Calculated properties

Crystal & Symmetry & Functional & Remark & Result \\
\hline
rhombohedral CrF$_3$·9H$_2$O & R3, No. 146 & r²SCAN+U+rVV10 & - & elastic constant (C11) 39.4 GPa; elastic constant (C12) 27.0 GPa; elastic constant (C13) 34.6 GPa; elastic constant (C33) 53.7 GPa; elastic constant (C44) 6.5 GPa; elastic constant (C14) -1.6 GPa \\
monoclinic ZnGe$_2$F$_6$ & C2/c, No. 15 & r²SCAN+rVV10 & - & volume 16.9 Å³ per atom \\
triclinic C$_{10}$H$_6$N$_2$O$_4$ & P$\bar{1}$, No. 2 & r²SCAN+rVV10 & - & electrons per atom (filled shells, N 2p) 1.8; band centre from the valence band top (filled shells, N 2p) -7.83 eV \\
trigonal LaYRh$_2$Ga$_2$ & P$\bar{3}$m1, No. 164 & DFT (r2SCAN) & - & mean Bader basin volume (La) 22.6 Å³; mean Bader basin volume (Y) 14.9 Å³; mean Bader basin volume (Rh) 25.4 Å³; mean Bader basin volume (Ga) 18.7 Å³ \\
orthorhombic bismuthyl nitrate & Pcca, No. 54 & r²SCAN shifted to the HSE06 gap with spin–orbit coupling & - & onset of direct absorption at 1 per μm 3.66 eV; calculated onset above band gap 0.16 eV; onset of direct absorption at 10 per μm 4.14 eV; direct absorption at 589 nm 0.00 per μm; efficiency of an ideal solar cell 0.5 μm thick by direct absorption 0.7 % \\
orthorhombic TaNb$_{14}$W & Cmmm, No. 65 & DFT (r2SCAN) & - & mean Bader charge (Ta) -0.09 e; mean Bader charge (Nb) 0.08 e; mean Bader charge (W) -1.00 e \\
Ta6Cr5Fe & Immm & DFT (r2SCAN) & - & mean Bader charge (Ta) 0.42 e; mean Bader charge (Cr) -0.29 e; mean Bader charge (Fe) -1.03 e \\
tetragonal ordered Mg$_{0.2}$Zn$_{0.8}$Pt$_3$ & P4/mmm, No. 123 & DFT (r2SCAN) & - & states at the Fermi level per eV per atom of its element (Pt 5d) 0.91; states at the Fermi level per eV per atom of its element (Zn 3d) 0.023 \\
rhombohedral YbUO$_4$ & R$\bar{3}$m, No. 166 & r²SCAN+U & - & magnetic moment 0.00 μB per atom \\
Sr3YAl8 & R3m & DFT (r2SCAN) & - & mean Bader basin volume (Sr) 19.1 Å³; mean Bader basin volume (Y) 18.5 Å³; mean Bader basin volume (Al) 24.3 Å³ \\
tetragonal PrNi$_2$Sn$_2$ & I4/mmm, No. 139 & DFT (r2SCAN) & - & colour CIELAB (L*) 69; colour CIELAB (a*) -6; colour CIELAB (b*) 0.00; colour CIELAB (C*) 6 \\
orthorhombic RbHg$_2$ & Imma, No. 74 & DFT (r2SCAN) & metallic, and in good metals electrons carry most of the heat & bulk over shear modulus 2.53; longitudinal sound speed 1.68 km/s; transverse sound speed 0.86 km/s; mean sound speed 0.96 km/s; Debye temperature 87 K; minimum lattice thermal conductivity 0.18 W/(m K) \\
tetragonal CuAu$_7$Al$_2$ & I4/mmm, No. 139 & DFT (r2SCAN) & - & interband ε2 (3 eV) 7.2; interband ε2 (5 eV) 4.2 \\
monoclinic Zr$_2$Pd$_4$Au$_3$ & C2/m, No. 12 & DFT (r2SCAN) & - & interband ε2 (0.5 eV) 60; interband ε2 (0.75 eV) 28; interband ε2 (1 eV) 20; interband ε2 (1.25 eV) 17; interband ε2 (1.5 eV) 19; interband ε2 (2 eV) 21 \\
orthorhombic LiNiIrO$_4$ & Imma, No. 74 & r²SCAN+U & - & electron density of states mass 0.94 m_e; effective density of conduction states at 300 K 2.3e+19 per cm³; distance to the next conduction band of its spin 0.09 eV; distance to the conduction bottom of the other spin 2.52 eV; hole mass 1.6 m_e; hole density of states mass 1.4 m_e \\
Ti4Rh3Zn & P4/mmm & DFT (r2SCAN) & - & mean Bader basin volume (Ti) 10.3 Å³; mean Bader basin volume (Rh) 19.9 Å³; mean Bader basin volume (Zn) 18.9 Å³ \\